Calculated properties

## Mg1 O4 Sn3 in P4mm
HSE06 results
calculated smallest direct gap: 2.522 eV